Calculated properties

1. CsBr3 (space group R-3m), (11-20) surface, 6.4 Å film: LDA (remark: doubtful: it includes the strain energy of another functional's geometry) γ_surf 0.1 J/m2
2. BaCa4Zn (space group P4/mmm), (110) surface, 8.1 Å film: HSE06 (remark: doubtful: it includes the strain energy of another functional's geometry) γ_surf 0.4 J/m2
3. As₄Si₂Sr₃(001) surface (space group C2/c, No. 15), 12.4 Å thick: PET-OMat-S+D3(BJ) (machine-learned potential) γ_surf 0.6 J/m2
4. NbPt₂(110) surface (space group Immm, No. 71), 4.6 Å thick: PBEsol γ_surf 2.0 J/m2
5. CsLiPbSe₂(110) surface (space group C2/m, No. 12), 8.6 Å thick: MS1 (remark: doubtful: it includes the strain energy of another functional's geometry) γ_surf 0.2 J/m2
6. Sc₂SiTe(101̄0) surface (space group R3̄m, No. 166), 6.8 Å thick: PBEsol γ_surf 0.9 J/m2
7. CuHf₂In(100) surface (space group I4/mmm, No. 139), 8.8 Å thick: HSE06 (remark: doubtful: it includes the strain energy of another functional's geometry) γ_surf 1.7 J/m2
8. Y2SSeH2 (space group P-3m1), (11-20) surface, 9.4 Å film: PBEsol γ_surf 1.2 J/m2
9. As₄CdGeIn₂(100) surface (space group I4̄2m, No. 121), 6.0 Å thick: PBEsol γ_surf 0.8 J/m2
10. HfRuSi (space group Pnma), (010) surface, 6.1 Å film: PBEsol γ_surf 2.7 J/m2
11. HfPdSi (space group P21/m), (010) surface, 5.8 Å film: MACE-MPA-0 (machine-learned potential) γ_surf 2.1 J/m2
12. ScAuSn (space group P63mc), (10-10) surface, 3.9 Å film: HSE06 (remark: doubtful: it includes the strain energy of another functional's geometry) γ_surf 1.4 J/m2